DFT results

Crystal & Symmetry & System & Method & Result \\
\hline
In2Ni3Mg & Cmmm, orthorhombic & - & r²SCAN & 400–700 nm absorption cross section per volume of a sphere in water in the small-particle limit 20 μm²/μm³; 700–1350 nm absorption cross section per volume of a sphere in water in the small-particle limit 8.5 μm²/μm³ \\
Zn2AgMgLa4 & R-3m, rhombohedral & - & r²SCAN & imaginary part of the dielectric constant due to interband transitions at 0.5 eV 69; imaginary part of the dielectric constant due to interband transitions at 0.75 eV 31; imaginary part of the dielectric constant due to interband transitions at 1 eV 28; imaginary part of the dielectric constant due to interband transitions at 1.25 eV 29; imaginary part of the dielectric constant due to interband transitions at 1.5 eV 26; imaginary part of the dielectric constant due to interband transitions at 2 eV 20 \\
Eu4Ge3Si & Pmm2 & 151Eu Mössbauer spectrum & r²SCAN & average isomer shift relative to EuF3 -8.1 mm/s \\
Pb2Nb2O15Se4 & C2/c, monoclinic & - & r²SCAN & conduction-band effective mass at 17° from the normal to the (001) plane 10 m0; electron effective mass at 17° from the a axis 15 m0; me*[010] 31 m0 \\